Calculated properties

[optB88-vdW//r2SCAN+rVV10] model SiOCH: methylated a-SiO2, 2.8 Si-CH3 nm⁻², 1.4 OH nm⁻², reaction O-H* + Ru(C6H6)(chd) → O-Ru(C6H6)(chd·H)* (Ru(C6H6)(chd) = (benzene)(1,3-cyclohexadiene)ruthenium), simulation cell cross-section 1.45 nm² (remark: r2SCAN+rVV10 missed its lab check on barriers; a lower path may exist; one patch of a glass that a learned potential made; the slab may have a lower form): ΔE‡ (from the adsorbed state) = 0.94 eV, transition-state energy relative to the separated reactants = -0.03 eV